Calculated properties

[PET-OMat-S (machine-learned potential)] Al₂Ga₄PSb₅ (space group P3m1, no. 156) (remark: without LO-TO splitting): highest zone-center phonon frequency = 336 cm-1